Simulation summary

1. dissociative electron attachment to gas-phase PtCl(CO) yielding Pt(CO)⁻ + Cl: PBE0-D3(BJ)//ωB97X-D3(BJ) (remark: not checked against measurements) thermodynamic threshold (T = 0 K) 2.08 eV